DFT results

formula; symmetry; theory; average of the 10 shortest interatomic distances from the Zr site [Å]
LuZrGe4; Pm; r2SCAN; 2.908